DFT-r2SCAN gives Zn solute atom in the [001]-tilt Σ5 (210) symmetric grain boundary of bcc W (one solute per 0.90 nm² of boundary area) (remark: not checked against measurements; the fracture surfaces are metastable) a surface segregation energy from a substitutional site in bulk W, solute at its most stable site on either fracture surface (negative if bound) of -2.58 eV.